formula & system & method & remark & surface stress component parallel to the 5.43 Å lattice vector (positive = tensile) [N/m] & transverse surface stress (90° to the 5.43 Å cell axis, tensile > 0) [N/m] & absolute off-diagonal component of the surface stress tensor, with one axis along the 5.43 Å cell edge [N/m] \\
\hline
a free-standing (100) film of 6 cation layers cut from cubic (fluorite, Fm-3m) CeO2 & with 3 HF taken up on each face per 29 Å² cell & r2SCAN+rVV10 & not checked against measurements & 0.05 & 0.11 & 0.08 \\